First-principles data

ordered K0.25Na0.75Au2 in P3m1 / PBE+D3 (remark: doubtful: it includes the strain energy of another functional's geometry) / E_mix (ref. KAu2 and NaAu2, both P63/mmc) 7.037 meV/atom